Simulation summary

| Formula | Symmetry | System | Method | E_ads(Cl) from HSE06 [eV] |
|---|---|---|---|---|
| Nb₂Ti₂C₃ | #12 | (311̄) face | the study of adsorption in HSE06 (starting from r2SCAN's structures) | -2.208 |
| Cu₂PdTi₂ | #129 | (110) face | the study of adsorption in HSE06 (starting from r2SCAN's structures) | -2.304 |
| Ti4Zn3Al | Pmmm | (112) surface | the study of adsorption in HSE06 (starting from r2SCAN's structures) | -2.225 |
| Ga₄Mg₇Sm₃ | #12 | (112) face | the study of adsorption in HSE06 (starting from r2SCAN's structures) | -2.523 |